Simulation summary

[r2SCAN+SOC] TiV2C (Cmcm): ΔH_f = -0.47 eV per atom
[HSE12] AsHMg2 (R-3m, rhombohedral): calculated electronic band gap = 2.74 eV
[LDA] Ti4WNi3 (P4/mmm): DOS within ~0.2 eV of E_F = 1.182 states/eV per atom
[rVV10] S2Zr (R-3m, rhombohedral), +0.5% (0001) biaxial strain: lowest optical phonon frequency at Γ (imaginary shown as negative) = 20.09 1/cm
[HSEsol] orthorhombic BMo, +1.2% (100) biaxial strain: calculated electronic band gap = 0.00 eV [observed: unstrained BMo (β, Cmcm): band gap 0 eV (metallic, no gap)]
[LC-ωPBE] Ni3Si3Ti2Zr (P3m1, trigonal), +1.5% (0001) biaxial strain: calculated electronic band gap = 4.75 eV
[r2SCAN] ordered HfSiSe0.5S0.5 (P4mm, tetragonal): theoretical density = 8.338 g cm⁻³, average nearest-neighbor distance = 2.640 angstrom, unit-cell parameter a = 3.567 angstrom, length of lattice vector c = 8.205 angstrom, ⟨d_NN⟩ (Si site, 8-fold coordination) = 2.649 angstrom
[HSE06] Cu2CdSnSeS3 (Cm): volume per atom = 22.3 Å^3/atom
[PET-MAD-S 1.6 (machine-learned potential)] Au2BaGeSe4 (I222, orthorhombic) (remark: without LO-TO splitting): highest phonon wavenumber at q = 0 (without LO–TO splitting) = 260 1/cm
[r2SCAN] ordered Ge0.3Si0.7 (I-4m2, tetragonal): hole effective mass (harmonic mean over directions) = 0.191 mₑ
[HSE06] IrMoO6Ru (P3m1, trigonal), -1% (0001) biaxial strain: magnetic moment = 0.21 Bohr magnetons per atom
[r2SCAN] Ac4Cl4S3Se (P-43m, cubic): maximum zone-centre vibrational frequency of the computational cell = 249.2 1/cm, formation energy referenced to the F-43m phases of AcSCl and AcSeCl = 2.473 meV atom⁻¹